compound  case  functional  remark  result
SiO2(0001) (α-quartz, 9.7 geminal silanols/nm²)  C atom (in C4H12N, which has no bond to the surface; bonded to 2 H, N and C; one of 2 alike) of reacted HNEt2 (turned into C4H12N (with H from the slab, with no bond to the surface)), surface coverage 0.70 nm⁻²  HSE06 ΔSCF on r²SCAN+rVV10 geometries  not checked against measurements; other products may be lower  core-level C 1s binding-energy shift (relative to C bonded to 2 H, N and C in gaseous HNEt2) 1.23 eV
bare monoclinic HfO2(001)  C atom (bonded to H and 2 C, and to Hf of the surface; one of 2 alike) of intact adsorbed Ru(EtCp)2, coverage 0.95 per nm²  r²SCAN ΔSCF on r²SCAN+rVV10 geometries  not checked against measurements; the surface is metastable, as it has a lower form; partly dissociated, with a bond stretched by over 18%; a bond of the surface opens  core-level C 1s binding-energy shift (relative to C bonded to H, 2 C and Ru in gaseous Ru(EtCp)2, a mean over 2 such atoms) -0.02 eV; initial-state part of the C 1s shift (relative to C bonded to H, 2 C and Ru in gaseous Ru(EtCp)2, a mean over 2 such atoms) 1.11 eV; final-state (screening) part of the C 1s shift (relative to C bonded to H, 2 C and Ru in gaseous Ru(EtCp)2, a mean over 2 such atoms) -1.13 eV